First-principles data

Compound & Space group & System & Method & Remark & Result \\
\hline
Mo3Rh & P6_3/mmc, no. 194 & - & PET-OMat-S (machine-learned potential) & doubtful: the cell is unstable against strain in DFT & elastic stiffness coefficient c11 -2109 GPa; elastic stiffness coefficient c12 2599 GPa; elastic stiffness coefficient c13 178.9 GPa; elastic stiffness coefficient c33 340.7 GPa; elastic stiffness coefficient c44 12.53 GPa \\
LiCu2VSe2S2 & P2, no. 3 & - & DFT-LDA & - & ΔE_f -0.74 eV/atom \\
Ca2Ge4AsP3 & Pm, no. 6 & +6.75% shear strain between [010] and [001] & r2SCAN+rVV10 & - & density of states N(E) averaged over approximately E_F ± 0.2 eV 0.068 states/eV per atom; E_strain 20.45 meV per atom; shear stress σ_s 4.638 GPa \\
Ga2Al4N5P & P3m1 & +1.5% biaxial strain in the (11-20) plane & r2SCAN+rVV10 & - & V/N 12.2 A^3/atom \\
Sr2NiAu3Zn4 & Amm2 & - & DFT (PBEsol) & - & longitudinal wave velocity of the polycrystalline aggregate 3.357 km s⁻¹; transverse elastic wave velocity in the polycrystal 1.439 km s⁻¹; θ_D from the mean sound velocity 178.8 K \\
KAlSiO4 & I-4, no. 82 & - & hybrid DFT (HSE06) & - & calculated direct gap E_g,dir 6.403 eV \\
K2PtTe2 & Cmc2_1, no. 36 & - & DFT (PBEsol) & - & electron effective mass m* 0.48 m0 \\
SiSe2 & Fdd2, no. 43 & on the lattice of GeSe2 & SCAN & - & calculated direct gap E_g,dir 2.458 eV \\
LaBiO3 & R-3, no. 148 & at 2 GPa & DFT (PBEsol) & - & static k value 28.2 \\
KClF6 & R-3, no. 148 & +2.25% uniaxial strain along [11-20] & DFT-LDA & - & E_strain 0.780 meV per atom; uniaxial stress (tension positive) 0.892 GPa \\
LiBaOH & P4/nmm, no. 129 & - & DFT (r2SCAN) & without LO-TO splitting & highest optical phonon frequency at Γ 925 cm^-1 \\
Ti2WIn & P4/mmm, no. 123 & - & DFT (r2SCAN) & - & electron-phonon resistivity at 300 K 33.3 uOhm cm \\
Ir3NiSi2 & P-4m2, no. 115 & - & DFT (PBEsol) & - & electron-phonon resistivity at 300 K 8.3 uOhm cm \\
Zr2SiGeO8 & I-4m2, no. 119 & +1% biaxial strain in the (110) plane & r2SCANh & - & calculated direct gap E_g,dir 6.365 eV \\
Ru2CoNi2 & C2/m, no. 12 & - & DFT (PBEsol) & - & V/N 11.9 A^3/atom \\
NaAlS2 & P-3m1, no. 164 & - & DFT (PBEsol) & doubtful & directionally averaged hole effective mass (harmonic mean) 0.736 m0 \\